DFT results

formula; space group; system; theory; result
Cu₅O₂(AsO₄)₂; P-1; -; r²SCAN+U; "theoretical Kane energy parameter of the lowest vertical band-to-band transition 0.04 eV; theoretical blueshift of the optical absorption onset from the electronic band gap 0.24 eV; birefringence Δn at 589 nm 0.403; 589 nm refractive index 2.35"
CdSb₄Te₇; P-3m1; -; r²SCAN+D4; theoretical Kane energy parameter of the lowest vertical band-to-band transition 0.59 eV
potassium zinc oxide (K₂ZnO₂); Ibam; gap: HSE06, wavelength: 589, thickness: 500; r2SCAN; theoretical Kane energy parameter of the lowest vertical band-to-band transition 0.97 eV
zinc aluminum selenide (ZnAl₂Se₄); I-4; -; r²SCAN+rVV10; theoretical Kane energy parameter of the lowest vertical band-to-band transition 7.16 eV
Mg3In2Se6; R3; -; r2SCAN; theoretical Kane energy parameter of the lowest vertical band-to-band transition 1.10 eV
LaBi7Ti6O24; P1; -; r2SCAN; theoretical Kane energy parameter of the lowest vertical band-to-band transition 0.02 eV
Te₂Se; P6₃mc; -; r2SCAN; theoretical Kane energy parameter of the lowest vertical band-to-band transition 1.81 eV
zinc manganese indium sulfide (ZnMnIn₄S₈); Cm; -; r²SCAN+rVV10; theoretical Kane energy parameter of the lowest vertical band-to-band transition 0.00 eV
GeSi₇; P-43m; gap: HSE06, wavelength: 589, thickness: 500; r2SCAN; theoretical Kane energy parameter of the lowest vertical band-to-band transition 0.11 eV
scheelite SrWO₄; I4₁/a; gap: HSE06, wavelength: 589, thickness: 500; r2SCAN; theoretical Kane energy parameter of the lowest vertical band-to-band transition 0.00 eV
Ga₂TeS₂; I4₁md; gap: G0W0, wavelength: 589, thickness: 500; r2SCAN; theoretical Kane energy parameter of the lowest vertical band-to-band transition 0.50 eV
chalcostibite CuSbS₂; -; gap: G0W0, wavelength: 589, thickness: 30; r²SCAN+rVV10; theoretical Kane energy parameter of the lowest vertical band-to-band transition 0.14 eV